Compound & Space group & Theory & Remark & top zone-centre optical mode [cm⁻¹] \\
\hline
VFr2Cl6 & I4/mmm & r2SCAN+U+rVV10 & without LO-TO splitting & 328 \\
Ca2ZnAsP & Cmc21 & r²SCAN & without LO-TO splitting & 282 \\
double perovskite IrFeSr2O6 & C2/m & r2SCAN+U & has imaginary modes; without LO-TO splitting & 765 \\
GeS & P2_12_12_1 & r²SCAN & without LO-TO splitting & 316 \\